VTiC2 (space group P4/mmm, #123); LDA; volume 9.1 Å³/atom
Zr3N4 (space group Fd-3m, #227); GGA-PBEsol; lowest optical phonon at the zone centre (negative if imaginary) 79.86 cm⁻¹; birefringence (extraordinary less ordinary index) 0.000
MoW2TaP4 (space group Pmm2, #25), +2% uniaxial strain along [100]; GGA-PBE; longest distance from W to its first shell of neighbours 2.501 Å; mean transverse strain -0.488 %
AlNi4Ce (space group Cmmm, #65); GGA-PBE; formation energy -0.50 eV/atom
Nb5MoN6 (space group Amm2), +2% uniaxial strain along [010]; PET-OMAD-S (machine-learned potential); energy relative to the unstrained cell 4.869 meV/atom; uniaxial stress, positive in tension 7.365 GPa
In2Al2As3Bi (space group Pm); r²SCAN; volume 27.7 Å³/atom
ordered Ge0.75Si0.25O2 (space group P2, #3), +0.5% biaxial strain in the (001) plane; GGA-PBE; volume 9.2 Å³/atom
ferroelectric NaNO2, -0.8% uniaxial strain along [010]; CHGNet 0.3.0 (machine-learned potential) (remark: doubtful: it relaxed to a cell whose proportions differ from the given one's by over 8%); energy relative to the unstrained cell 0.059 meV/atom; uniaxial stress, positive in tension -0.185 GPa